DFT results

DFT (PBEsol) run on (10-10) Sc₃As₂S surface (space group P-3m1), 6.5 Å thick film finished: surface energy = 1.95 J/m^2